Calculated properties

| Compound | Space group | Method | Result |
|---|---|---|---|
| Ag1 Pr1 Sn1 | #186 | r2SCAN | rigidity modulus 41 GPa; Young modulus 104 GPa |
| B2 Bi1 O6 Sc1(101̄4) surface | #148 | r2SCAN+rVV10 | surface energy 0.79 J m⁻² |
| Pd1 Te5(110) surface | #10 | r2SCAN | work function Φ 4.85 eV |
| Cl7 Cs1 Mo3 | #163 | r2SCAN+U+rVV10 | magnetization M 0.00 μB/atom |
| hexagonal Mg₃BN₃ | - | r2SCAN | formation energy from the elements -1.04 eV atom⁻¹ |
| As1 Mg2 N3 | #36 | r2SCAN+rVV10 | rigidity modulus 77 GPa; Young modulus 195 GPa |
| Al8 In8 Mg1 O32 Zn7 | #42 | r2SCANh | theoretical Eg 3.23 eV |
| Ni2Ga3 | P-3m1 | r2SCAN | formation energy from the elements -0.43 eV atom⁻¹ |